Simulation summary

tetragonal FeCaO2 (No. 123)
functional: DFT-LDA
density of states within about 0.2 eV of the Fermi energy: 0.435 states/eV per atom
⟨vF⟩: 3.935 10⁵ m/s
spin polarization near EF: -54.64 %
largest single-site spin moment (m_max): 2.317 μB

SnSi3C2Ge2 (Amm2)
functional: DFT (PBEsol)
density of states within about 0.2 eV of the Fermi energy: 0.220 states/eV per atom

hexagonal SbAgSn2Al2 (No. 187), at 6 GPa
functional: DFT-LDA
remark: doubtful
density of states within about 0.2 eV of the Fermi energy: 0.335 states/eV per atom

tetragonal AlCdS2F (No. 123)
functional: DFT-LDA
density of states within about 0.2 eV of the Fermi energy: 0.195 states/eV per atom
polycrystalline shear modulus in the Voigt-Reuss-Hill approximation: 50.37 GPa
polycrystalline Young's modulus (Hill): 130.6 GPa
elastic constant C11: 186.1 GPa
elastic constant C12: 87.72 GPa
elastic constant C13: 40.34 GPa

CSi7 (Amm2), -1% uniaxial strain along [010]
functional: DFT (PBEsol)
density of states within about 0.2 eV of the Fermi energy: 0.107 states/eV per atom
energy difference ΔE with respect to the unstrained lattice: 0.958 meV/atom
uniaxial stress (+ tensile, − compressive): -1.780 GPa

cubic SnCdRh2 (No. 225), at 2.5 GPa
functional: vdW-DF2
density of states within about 0.2 eV of the Fermi energy: 0.697 states/eV per atom
⟨vF⟩: 3.602 10⁵ m/s

trigonal PtSiCSn (No. 156), at the lattice parameters of GeSiCSn
functional: DFT (r2SCAN)
density of states within about 0.2 eV of the Fermi energy: 0.298 states/eV per atom

SnGe (F-43m)
functional: r²SCAN+SOC
remark: doubtful
density of states within about 0.2 eV of the Fermi energy: 0.014 states/eV per atom

tetragonal Ru3NbTa2 (No. 123), under +2.25% shear between [100] and [001]
functional: r²SCAN+rVV10
density of states within about 0.2 eV of the Fermi energy: 0.695 states/eV per atom

Nb2WCN2 (P3m1), -1.6% uniaxial strain along [0001]
functional: DFT (PBE)
density of states within about 0.2 eV of the Fermi energy: 0.214 states/eV per atom
energy difference ΔE with respect to the unstrained lattice: 6.720 meV/atom
uniaxial stress (+ tensile, − compressive): -12.05 GPa

Sn2GeC (P3m1)
functional: DFT (PBE)
remark: doubtful
density of states within about 0.2 eV of the Fermi energy: 0.211 states/eV per atom

IrPdSi2 (P21/m)
functional: DFT (PBEsol)
density of states within about 0.2 eV of the Fermi energy: 0.236 states/eV per atom

Ge2C3 (R3m), on the lattice of Si2C3
functional: DFT-LDA
density of states within about 0.2 eV of the Fermi energy: 0.129 states/eV per atom

trigonal Sn2CuCo (No. 164)
functional: AM05+SOC
density of states within about 0.2 eV of the Fermi energy: 0.634 states/eV per atom
⟨vF⟩: 5.416 10⁵ m/s

tetragonal TaTiCa2O6 (No. 123), at 12 GPa
functional: DFT (PBEsol)
density of states within about 0.2 eV of the Fermi energy: 0.181 states/eV per atom

tetragonal InAgPt6 (No. 123), +2% (110) biaxial strain, out-of-plane dimension fixed
functional: DFT (r2SCAN)
density of states within about 0.2 eV of the Fermi energy: 0.911 states/eV per atom
energy difference ΔE with respect to the unstrained lattice: 17.98 meV/atom
average in-plane stress (tensile positive): 8.501 GPa